Formula, System, Theory, Remark, Result
Al-site Ru at the [001] symmetric tilt Σ5 (210) boundary in the L1₂ intermetallic Al3Sc, 1.12 nm² per solute atom, DFT-r2SCAN, not checked against measurements, "E_seg at the most stable segregation site, relative to a substitutional site in bulk Al3Sc (negative if bound) -0.97 eV"
Cu on the Al site at the coincidence interface between Al3Sc(111) and N-terminated TiN(111), "0.87 nm² of interface per solute atom, surface cell ratio 1:4, relative rotation 0°, residual TiN strain -3.4% / -3.4%", DFT-PBEsol, "not checked against measurements; an idealized interface, with no sites tried inside the TiN", "E_seg at the most stable segregation site, relative to a substitutional site in bulk Al3Sc (negative if bound) 0.08 eV"
chlorine on Sc sites in the Al3Sc(111) / Ta-terminated WC-type TaN(0001) coincidence interface, "solute in place of Sc, 0.5 Å away from the interface plane, areal density one solute per 0.87 nm², 1:4 cell matching, rotation angle 0°, TaN in-plane strains of -1.6% and -1.6%", DFT-r2SCAN, "not checked against measurements; an idealized interface, with no sites tried inside the TaN", "solute binding energy relative to a substitutional site in bulk Al3Sc, negative if bound -1.18 eV"
P_Al substitutional defect at the Al3Sc(111)/Ru(0001) coincidence-lattice interface, "substituting on the most open Al site, one solute atom per 0.87 nm², matched at 3:13 surface cells, rotated by 16.1°, Ru strained by 2.7% and 2.7%", DFT-r2SCAN, "not checked against measurements; an idealized interface, with no sites tried inside the Ru", "solute binding energy relative to a substitutional site in bulk Al3Sc, negative if bound -0.39 eV"
Si on the Al site at the coincidence interface between Al3Sc(111) and O-terminated α-quartz SiO2(0001), "solute at the most compressed of the Al sites, 0.87 nm² of interface per solute, matching 3:4 surface unit cells, rotated 30°, SiO2 at 1.7% and 1.7% strain", DFT-r2SCAN, "not checked against measurements; an idealized interface, with no sites tried inside the SiO2; the partner has distorted; a lower structure may exist; the solute relaxes over 1 Å off that site", "solute binding energy relative to a substitutional site in bulk Al3Sc, negative if bound -0.60 eV"
Al substituting for Sc at the metastable form of the coincidence interface of Al3Sc(111) with N-terminated wurtzite AlN(000-1), "substituting for Sc 1.1 Å from the interface plane, one antisite atom per 1.16 nm², matched at 4:13 surface cells, rotated by 13.9°, AlN strained by 3.2% and 3.2%", DFT-r2SCAN, "not checked against measurements; an idealized interface, with no sites tried inside the AlN; the clean interface may be only metastable", "solute binding energy relative to a substitutional site in bulk Al3Sc, negative if bound -2.12 eV"